DFT results

## CF$_2$/β-Ga$_2$O$_3$(010) adsorption system, bare surface, coverage 0.73 per nm², intact
r2SCAN+rVV10 results
remark: the surface is metastable, as it has a lower form; at best metastable, as a reacted form is lower in r2SCAN+rVV10; a bond of the surface opens
d$_{min}$(C_ads-Ga_surf): 2.03 Å
d$_{min}$(C_ads-O_surf): 1.37 Å
largest Δr(C–F) upon adsorption: 0.073 Å

## AlMe3 adsorbed on GaN(0001), with H on three in four of the top Ga atoms, coverage 0.95 per nm², intact
r2SCAN+rVV10 results
remark: the slab has an unscreened polarization field; a bond of the surface opens
d$_{min}$(C_ads-Ga_surf): 2.21 Å
d$_{min}$(Al_ads-H_surf): 1.71 Å
largest Δr(Al–C) upon adsorption: 0.085 Å